DFT results

Sm5CuBi3 in P63/mcm by a learned potential -> energy above this phase of the lowest-lying other polymorph found by crystal structure prediction (both optimised with a machine-learned force field) 0.0 meV atom⁻¹
YLF (YLF) by a learned potential -> energy above this phase of the lowest-lying other polymorph found by crystal structure prediction (both optimised with a machine-learned force field) 18 meV atom⁻¹
ordered PtSn0.5Si0.5 in Pmn21 by a learned potential -> energy above this phase of the lowest-lying other polymorph found by crystal structure prediction (both optimised with a machine-learned force field) -4 meV atom⁻¹
LiVN2 in Pna21 by a learned potential -> energy above this phase of the lowest-lying other polymorph found by crystal structure prediction (both optimised with a machine-learned force field) -51 meV atom⁻¹
KLi2AlF6 in P63mc by a learned potential -> energy above this phase of the lowest-lying other polymorph found by crystal structure prediction (both optimised with a machine-learned force field) -26 meV atom⁻¹